Crystal & Symmetry & Functional & Largest altermagnetic splitting [eV] & Lead of the best altermagnetic order over the best other [meV per magnetic atom] \\
\hline
Ni2MoO5 & I41/amd & r²SCAN+U & 0.17 & 9.3 \\